DFT results

Calculations on Bi3InSe6 in R3m, rhombohedral with r2SCAN+rVV10 yield a bulk elastic modulus of 34 GPa.

With r2SCAN+U, we obtain for MnCr2TaO8 in Cmmm a bulk elastic modulus of 229 GPa.